Calculated properties

Compound & Symmetry & System & Method & Remark & Result \\
\hline
triclinic SrLaO & P-1 & V_La× (site 2 of 2), 36-atom supercell, elemental reference states & r2SCAN+D3(BJ)-ATM & doubtful: it includes the strain energy of another functional's geometry & E_f 2.7 eV \\
tetragonal InSn(110) & I4₁/amd & film 8.6 angstroms in thickness & BEEF-vdW & - & work function 4.0 eV \\
HfTi2N2 & Immm & - & DFT-PBEsol & - & bulk modulus B0 214 GPa \\
orthorhombic AgBiSnS₄ & Imma & Sb_Sn, 1/4 substitution & DFT (LDA) & - & calculated energy gap between occupied and unoccupied states 0.000 eV \\
trigonal Zr₆PdSn₂ & P31m & - & DFT-HSE06 & - & DOS within ~0.4 eV of EF 0.685 states/eV per atom \\
tetragonal Ca₄Al₂N & I4₁/amd & - & DFT-PBEsol & - & volume 23 Å3/atom \\
cubic SrMgLaIn & F-43m & - & PET-OMAD-S (machine-learned potential) & - & vL (polycrystal) 3.420 km/s; S-wave velocity of the polycrystalline material 1.858 km/s; Debye temperature ΘD from the average sound velocity 196.6 K \\
ordered ZrZnGa₀.₅Al₀.₅ & - & thin film exposing the (11-20) face, approximately 8 Å thick, with Mg on the outermost Al sites & AM05 & - & DOS within ~0.2 eV of EF 0.657 states/eV per atom \\